Calculated properties

* amorphous phase of In-Ga-Zn-O with 1:4:1 cation stoichiometry, O atom (bonded to 2 Ga and 1 Zn; 3.05 Å from the defect) at an O vacancy holding one H (charge -1; as H on metal; the missing O was bonded to 1 In, 2 Ga and 1 Zn; nearest metals Zn at 2.1 Å, In at 2.2 Å, Ga at 2.2 Å, Ga at 2.8 Å and Zn at 3.1 Å): HSE06 on r2SCAN geometries (remark: such values missed their lab check; a learned potential made the glass; it may ionize in a larger cell; metals trap two of the electrons, and in HSE06 such forms are almost never as stable as charge +1) nuclear quadrupole coupling constant C_Q of ¹⁷O 5.62 MHz
* Ru in No. 194, pair of substitutional tantalum (replacing ruthenium) and interstitial nitrogen atoms, 96-atom host supercell: DFT-r2SCAN (remark: not checked against measurements; only an order of magnitude, with no vibrational entropy) log10 of the equilibrium association constant K = [XY]/([X][Y]) in dilute solution at 100 °C (pair and free-solute concentrations per host atom) 8.7, log10 of the equilibrium association constant K = [XY]/([X][Y]) in dilute solution at 400 °C (pair and free-solute concentrations per host atom) 5.2
* h-BN in P63/mmc, C on B's site next to N on B's site, at the measured lattice, charge 0, spin 1/2, about C1 symmetry, nucleus: B with 3 N at 1.43 to 1.44 Å, 2.42 Å from the atom with the most spin, the higher in isotropic coupling's size of 2 such: DFT-HSE06 ¹¹B nuclear quadrupole coupling eQV_zz/h 3.62 MHz, quadrupole asymmetry parameter 0.05, Voronoi spin population of the atom 0.017 electrons, local s-channel spin population (PAW-sphere projection) 0.004 electrons, site-projected net spin of p character (PAW sphere) 0.011 electrons
* clean, dimerized Si₀.₅Ge₀.₅(100) with p(2x2) dimer buckling, surface Si atom (bonded to 2 Si and Ge, and to O of the adsorbate; 0.7 Å below the adsorbate-free surface's top heavy atom) beside intact adsorbed iPrOH, θ = 0.82 nm⁻²: r2SCAN+rVV10 (remark: one random arrangement of the alloy) interatomic distance between bonded Si atoms 2.36 Å, bond length d(Si-Ge) 2.50 Å, Si–O bond length to the adsorbate 1.89 Å